First-principles data

compound & space group & theory & result \\
\hline
SnRh₆Mg₅ & Cmmm, no. 65 & r2SCAN meta-GGA & minimum magnesium–rhodium bond distance d_min 2.66 Å; minimum rhodium–tin bond distance d_min 2.68 Å \\
Ba3Mn2TaO9 & C2/m & r²SCAN+U & m*_DOS (electrons) 3.7 m0; conduction band effective density of states Nc at 300 K 1.8e+20 cm⁻³; energy separation to the next conduction band of the same spin 0.02 eV; hole effective mass mh* 0.48 m0; hole DOS effective mass 1.6 m0; effective DOS Nv (T = 300 K) 4.9e+19 cm⁻³ \\
Pd₇Sr₂ & R3̄m, no. 166 & r2SCAN meta-GGA & net magnetic moment μ 0.05 Bohr magnetons per atom \\
Sc3Mo2Si3 & P63/mcm & r2SCAN meta-GGA & R(450 nm) 48 %; R(550 nm) 52 %; R(633 nm) 55 %; R(650 nm) 56 % \\